{"compound": "TiSiC2", "space_group": "P3m1", "system": "+1% uniaxial strain along [1-100]", "method": "DFT (PBE)", "strain-induced change in total energy [meV per atom]": 0.908, "applied uniaxial stress (σ > 0 for tension) [GPa]": 2.433}